La$_{3}$RhAu (space group Cmcm, no. 63) by DFT (r2SCAN) => reflectance (450 nm) 40 %, reflectance (550 nm) 50 %, reflectance (633 nm) 60 %, reflectance (650 nm) 61 %
RbKCo$_{2}$Cl$_{8}$ (space group P$\bar{1}$, no. 2) by r2SCAN+U+rVV10 shifted to the HSE06 gap => theoretical onset above band gap 0.02 eV, onset of direct absorption at 10 per μm 2.90 eV, direct absorption at 589 nm 0.00 per μm, efficiency of an ideal solar cell 0.5 μm thick by direct absorption 10.9 %
Mo$_{5}$CrGa$_{2}$ (space group P$\bar{4}$m2, no. 115) by DFT (r2SCAN) (remark: metallic, and in good metals electrons carry most of the heat) => bulk over shear modulus 1.79, longitudinal sound speed 6.32 km/s, transverse sound speed 3.57 km/s, mean sound speed 3.98 km/s, Debye temperature 483 K, minimum lattice thermal conductivity 1.2 W/(m K)
KTl2CrCl6 (space group P21/c) by r2SCAN+U+rVV10 => net moment 0.3 μB per atom
Ba2Ag3AlGe4 (space group P-4m2) by DFT (r2SCAN) => mean Bader charge (Ba) 1.27 e, mean Bader charge (Ag) -0.38 e, mean Bader charge (Al) 1.27 e, mean Bader charge (Ge) -0.67 e
Ca$_{2}$Pt$_{2}$ZnIn$_{3}$ (space group Cm, no. 8) by DFT (r2SCAN) => plasma frequency 4.59 eV, rms Fermi velocity 6.43 ×10⁵ m/s, resistivity times mean free path 15.9 ×10⁻¹⁶ Ω m², lowest plasma frequency 3.59 eV, highest plasma frequency 5.11 eV, resistivity times mean free path along best axis 13.4 ×10⁻¹⁶ Ω m²
Hf4GeC2As (space group P-6m2) by DFT (r2SCAN) => shear modulus 109 GPa, Young's modulus 269 GPa, Poisson ratio 0.24, density 11.6 g/cm³, hydrostatic bulk modulus 171 GPa, universal anisotropy index 0.12
Na$_{2}$PmYF$_{8}$ (space group I$\bar{4}$m2, no. 119) by DFT (r2SCAN) => energy of formation -4.0 eV per atom
Y$_{2}$Au$_{5}$Al$_{3}$ (space group Cmc2$_{1}$, no. 36) by DFT (r2SCAN) => electrons per atom (filled shells, Y 4d) 2.2, band centre from the Fermi level (filled shells, Y 4d) -2.78 eV, electrons per atom (filled shells, Au 5d) 9.6, band centre from the Fermi level (filled shells, Au 5d) -5.23 eV, electrons per atom (filled shells, Al 3p) 2.5, band centre from the Fermi level (filled shells, Al 3p) -3.40 eV
Sr$_{2}$Cr(CO$_{3}$)F$_{5}$ (space group P2$_{1}$/c, no. 14) by r2SCAN+U => magnetisation 0.22 T
K$_{2}$PuBr$_{4}$Cl$_{2}$ (space group C2/m, no. 12) by r2SCAN+U => sizes of spin moments (with spin-orbit coupling, Pu) 3.72 μB
FeAl$_{5}$ (space group Pmma, no. 51) by DFT (r2SCAN) => nearest neighbours (Fe–Al) 2.43 Å
Ca$_{2}$LaSiN (space group P4/mmm, no. 123) by DFT (r2SCAN) => volume 23 Å³ per atom
SmRuSi (space group P4/nmm, no. 129) by DFT (r2SCAN) => interband ε2 (3 eV) 8.8, interband ε2 (5 eV) 11
SrRhCuIn (space group R3m, no. 160) by DFT (r2SCAN) => mean Bader basin volume (Sr) 21.5 Å³, mean Bader basin volume (Rh) 27.3 Å³, mean Bader basin volume (Cu) 19.9 Å³, mean Bader basin volume (In) 25.2 Å³
ScZrZnGa (space group F$\bar{4}$3m, no. 216) by DFT (r2SCAN) => electrons per atom (filled shells, Ga 4s) 1.2, band centre from the Fermi level (filled shells, Ga 4s) -6.84 eV, electrons per atom (filled shells, Ga 4p) 2.7, band centre from the Fermi level (filled shells, Ga 4p) -2.54 eV
Y2RhSbO7 (space group Imma) by DFT (r2SCAN) => shear modulus 106 GPa, Young's modulus 269 GPa, Poisson ratio 0.27, density 6.36 g/cm³, hydrostatic bulk modulus 195 GPa, universal anisotropy index 0.05
BaAgSb (space group R3m, no. 160) by r2SCAN+rVV10 => energy above hull 105 meV/atom, cohesive energy 3.55 eV/atom, density 6.29 g/cm³, formation energy with spin-orbit coupling -0.821 eV/atom
TiTaC (space group P3m1) by DFT (r2SCAN) => net moment 0.2 μB per atom
HfZr$_{2}$Ni$_{4}$As$_{4}$ (space group Pm, no. 6) by DFT (r2SCAN) => mean Bader basin volume (Hf) 13.6 Å³, mean Bader basin volume (Zr) 13.7 Å³, mean Bader basin volume (Ni) 13.1 Å³, mean Bader basin volume (As) 20.7 Å³
Tl3UF7 (space group Cm) by r2SCAN+U shifted to the HSE06 gap => refractive index at long wavelengths 1.73, electronic permittivity 2.98, refractive index at 589 nm 1.76, birefringence at long wavelengths 0.045, birefringence at 589 nm 0.051, Abbe number 35
Sr$_{4}$N$_{2}$ICl (space group R$\bar{3}$m, no. 166) by r2SCAN+rVV10 => theoretical least direct gap with spin-orbit coupling 2.16 eV
AuGe$_{5}$Se$_{4}$ (space group I4/mmm, no. 139) by DFT (r2SCAN) => states at the Fermi level per eV per atom of its element (Au 5d) 0.075, states at the Fermi level per eV per atom of its element (Ge 4s) 0.033, states at the Fermi level per eV per atom of its element (Ge 4p) 0.25, states at the Fermi level per eV per atom of its element (Se 4p) 0.078
GdTiGe (space group P4/nmm, no. 129) by DFT (r2SCAN) => electrons per atom (filled shells, Ge 4s) 1.4, band centre from the Fermi level (filled shells, Ge 4s) -8.45 eV, electrons per atom (filled shells, Ge 4p) 3.2, band centre from the Fermi level (filled shells, Ge 4p) -2.23 eV
Tl3Mg2CdF9 (space group P-3m1) by DFT (r2SCAN) => distance to the next valence band 0.17 eV
NpSn$_{2}$F$_{8}$ (space group C2/m, no. 12) by r2SCAN+rVV10 => mean Bader charge (Np) 2.80 e, mean Bader charge (Sn) 1.68 e, mean Bader charge (F) -0.77 e
Y$_{6}$Cu$_{2}$Zn (space group Immm, no. 71) by DFT (r2SCAN) => volume 26 Å³ per atom
YRhPd$_{4}$ (space group Cmmm, no. 65) by DFT (r2SCAN) => unscreened plasma energy of free electrons 4.98 eV, least unscreened plasma energy over polarisations 3.99 eV, lowest plasmon 8.51 eV, plasmonic quality −ε1/ε2 at 633 nm 0.49, sunlight absorbed by an opaque piece 33 %, daylight through a 10 nm film 23 %
La$_{8}$RuRh$_{2}$Ir (space group P2/m, no. 10), ruthenium-99 Mössbauer spectra by DFT (r2SCAN) => isomer shift against Ru metal (Ru) 0.42 mm/s, quadrupole coupling (Ru) 0.22 mm/s, field gradient Vzz (Ru) 2.79 ×10²¹ V/m², field gradient's asymmetry (Ru) 0.29
Cs$_{2}$LiNbSe$_{4}$ (space group Fddd, no. 70) by r2SCAN+rVV10 => hole mass (along a) 1.1 m_e, hole mass (along b) 1.6 m_e
CsAmCl$_{3}$ (space group P4/mbm, no. 127) by r2SCAN+rVV10 => field gradient Vzz (Cs) 6.69 ×10²¹ V/m², field gradient's asymmetry (Cs) 0.61, quadrupole coupling size (Cs) 0.555 MHz, highest NQR line (Cs) 0.114 MHz
CmWN$_{3}$ (space group Ama2, no. 40) by DFT (r2SCAN) => electron density of states mass 0.91 m_e, effective density of conduction states at 300 K 2.2e+19 per cm³, distance to the next conduction band of its spin 0.68 eV, hole mass 5.3 m_e, hole density of states mass 9.8 m_e, effective density of valence states at 300 K 7.8e+20 per cm³